First-principles data

With r2SCAN+U, we obtain for yttrium copper titanium oxide (YCu3Ti4O12) (Im-3) a shortest Ti–O bond length of 1.96 angstrom, a shortest Cu–O bond length of 2.01 angstrom and a shortest Y–O bond length of 2.56 angstrom. Calculations on lithium cerium germanide (LiCe4Ge4) (Pnma) with r²SCAN yield a distance between nearest germanium atoms of 2.54 angstrom, a shortest Li–Ge bond length of 2.80 angstrom and a shortest Ce–Ge bond length of 3.02 angstrom. Calculations on the V-Co-Ni-Ga compound VCoNiGa (I-4m2) with r²SCAN yield a shortest Co–Ga bond length of 2.50 angstrom, a shortest V–Co bond length of 2.50 angstrom and a shortest V–Ni bond length of 2.50 angstrom. Calculations on AsF6Fr2Rb (Fm-3m) with r²SCAN yield a shortest As–F bond length of 2.06 angstrom, a shortest Rb–F bond length of 2.69 angstrom and a shortest Fr–F bond length of 3.37 angstrom. With r²SCAN, we obtain for Ag3Zn2 (Immm) a shortest Ag–Zn bond length of 2.72 angstrom. Calculations on MgRb2S4Si (Fddd) with r2SCAN+rVV10 yield a shortest Si–S bond length of 2.14 angstrom, a shortest Mg–S bond length of 2.40 angstrom and a shortest Rb–S bond length of 3.43 angstrom. With r²SCAN, we obtain for SrCa2Cu (Cmcm) a shortest Ca–Cu bond length of 3.05 angstrom and a shortest Sr–Cu bond length of 3.16 angstrom. Calculations on magnesium palladium arsenide (Mg6Pd5As) (Immm) with r²SCAN yield a shortest Mg–Pd bond length of 2.70 angstrom and a shortest Mg–As bond length of 2.78 angstrom. With r²SCAN, we obtain for lithium lutetium arsenide (Li3LuAs2) (P-3m1) a shortest Li–As bond length of 2.51 angstrom, a distance between nearest lithium atoms of 2.61 angstrom and a shortest Lu–As bond length of 2.92 angstrom. With r²SCAN, we obtain for the Co-Pd-Cu compound CoPd6Cu (Fm-3m) a shortest Co–Pd bond length of 2.72 angstrom and a shortest Pd–Cu bond length of 2.72 angstrom. Calculations on the Y-Co-In compound Y2Co2In (Cmmm) with r²SCAN yield a distance between nearest cobalt atoms of 2.22 angstrom, a shortest Co–In bond length of 2.92 angstrom and a shortest Y–Co bond length of 2.93 angstrom. Calculations on francium nitride (FrN4) (P6/mmm) with r2SCAN+rVV10 yield a distance between nearest nitrogen atoms of 1.13 angstrom and a shortest Fr–N bond length of 3.42 angstrom. With r²SCAN, we obtain for the Ca-Pt-Zn-Ga compound CaPtZn2Ga (Imm2) a shortest Zn–Ga bond length of 2.49 angstrom, a shortest Pt–Ga bond length of 2.50 angstrom, a distance between nearest zinc atoms of 2.51 angstrom and a shortest Ca–Zn bond length of 3.16 angstrom. With r²SCAN, we obtain for the Mg-Au-Zn compound Mg6AuZn5 (P2/m) a shortest Mg–Au bond length of 2.80 angstrom and a shortest Mg–Zn bond length of 2.80 angstrom. With r²SCAN, we obtain for silver gold antimonide (Ag2Au9Sb) (P4/mmm) a shortest Ag–Au bond length of 2.90 angstrom, a distance between nearest gold atoms of 2.90 angstrom and a shortest Au–Sb bond length of 2.94 angstrom. Calculations on rubidium thallium iron bromide (RbTlFe2Br8) (P-1) with r2SCAN+U+rVV10 yield a shortest Fe–Br bond length of 2.35 angstrom, a shortest Tl–Br bond length of 3.26 angstrom and a shortest Rb–Br bond length of 3.37 angstrom.